Simulation summary

At the HISS level, V_N near the Si3N4/GaN interface on the polar faces of GaN (GaN(0001)/a-Si3N4, Ga face, interface 1, 1.2 Å into a-Si3N4, site coordinated by 1 Ga + 2 Si) (remark: one site in one model; the same calculation in HSE06 missed its lab check) shows a (+3/+1) charge transition level above the VBM of GaN of 1.26 eV.
At the HISS level, a near-interface interstitial H atom in the pseudomorphic Al0.25Ga0.75N-on-GaN(0001) stack (5.0 Å into the Al0.25Ga0.75N from interface 1, the Ga face, (0001), of GaN against Al0.25Ga0.75N, bonded to 1 N at charge +1, bonded to 1 Al + 2 Ga at charge -1) (remark: one site in one model; a metastable level in HSE06; the same calculation in HSE06 missed its lab check) shows a (0/-1) charge transition level above the VBM of GaN of 2.35 eV.
According to r2SCAN, an N vacancy with added F near the interface of SiO2 on the polar faces of GaN (1.3 Å from the SiO2/Ga-face GaN(0001) interface (interface 1), on the GaN side) (remark: one site in one model; its depth differs with its charge; the same calculation in HSE06 missed its lab check) has a (+2/0) charge transition level above the VBM of GaN of 1.54 eV.
At the HISS level, an O vacancy near the interface of Al2O3 on GaN(0001) (3.1 Å into the amorphous Al2O3 from interface 1, the Ga face, (0001), of GaN against Al2O3, at a site bonded to 3 Al) (remark: one site in one model; not converged with the cell's size; a lower structure may be missing; the same calculation in HSE06 missed its lab check) shows a (+2/0) charge transition level above the VBM of GaN of 3.18 eV.